First-principles data

Task: estimate the r²SCAN+rVV10 result for Mg14SnTe16 (Imm2).
Answer: crystal density 3.96 g/cm³, energy relative to competing phases 34 meV atom⁻¹ and cohesive energy Ec 3.14 eV per atom

Q: What does r²SCAN+rVV10 give for Hg8AlSi2AsTe16 (P-4)?
A: The crystal density is 6.99 g/cm³, the cohesive energy Ec is 2.37 eV per atom and the electronic DOS g(EF) is 0.019 per eV per atom.

Q: What does DFT-r2SCAN give for L12 MnPt3 (Pm-3m)?
A: The crystal density is 17.80 g/cm³, the energy relative to competing phases is -41 meV atom⁻¹, the cohesive energy Ec is 5.58 eV per atom and the electronic DOS g(EF) is 0.72 per eV per atom.

Task: estimate the DFT-r2SCAN result for Na3SbO (P-1).
Answer: crystal density 3.02 g/cm³, energy relative to competing phases 54 meV atom⁻¹ and cohesive energy Ec 2.77 eV per atom

Q: What does r²SCAN+U give for CuFe7Zr8F48 (C2/m)?
A: The crystal density is 3.37 g/cm³ and the energy relative to competing phases is 29 meV atom⁻¹.

Q: What does DFT-r2SCAN give for Fe2AlB2 (Cmmm)?
A: The crystal density is 5.88 g/cm³, the cohesive energy Ec is 5.37 eV per atom and the electronic DOS g(EF) is 0.131 per eV per atom.

Q: What does DFT-r2SCAN give for NbVO5 (P4/n)?
A: The crystal density is 4.03 g/cm³, the energy relative to competing phases is 7 meV atom⁻¹ and the cohesive energy Ec is 6.33 eV per atom.

Q: What does DFT-r2SCAN give for LiScMg7Zn (P4/nmm)?
A: The crystal density is 2.26 g/cm³, the energy relative to competing phases is 54 meV atom⁻¹, the cohesive energy Ec is 1.95 eV per atom and the electronic DOS g(EF) is 0.42 per eV per atom.

Q: What does r²SCAN+rVV10 give for BaCa4Te5 (P6_3/mmc)?
A: The crystal density is 4.58 g/cm³, the energy relative to competing phases is 25 meV atom⁻¹ and the cohesive energy Ec is 4.30 eV per atom.

Task: estimate the r²SCAN+U+rVV10 result for Fe2Cr2O9 (C2/c).
Answer: crystal density 2.79 g/cm³ and energy relative to competing phases 114 meV atom⁻¹

Task: estimate the r²SCAN+rVV10 result for Rh2InGa (P4/mmm).
Answer: crystal density 10.93 g/cm³, energy relative to competing phases 9 meV atom⁻¹, cohesive energy Ec 4.96 eV per atom and electronic DOS g(EF) 0.30 per eV per atom

Q: What does DFT-r2SCAN give for Lu7Pt16Cu7BeZn (Imm2)?
A: The crystal density is 16.08 g/cm³, the energy relative to competing phases is 42 meV atom⁻¹, the cohesive energy Ec is 5.67 eV per atom and the electronic DOS g(EF) is 0.14 per eV per atom.